{"formula": "orthorhombic ordered PtSe0.5S0.5", "sg": "Fmmm", "xc": "r2SCAN", "remark": "doubtful: the cell and its end members may not have kept one structure", "energy of mixing from PtS and PtSe in the P42/mmc structure [meV/atom]": 23.59}